{"compound": "H_i near the a-Hf0.5Zr0.5O2/a-SiO2 interface", "system": "4.5 Å into the amorphous Hf0.5Zr0.5O2 from interface 1, bonded to 1 O at charge +2, bonded to 1 Hf + 1 Zr at charge -2", "method": "DFT-HSE06", "remark": "one site in one model; this method missed its lab check", "isotropic Zr-91 hyperfine coupling constant of the atom with the largest spin density, charge state -2 [MHz]": 79.0}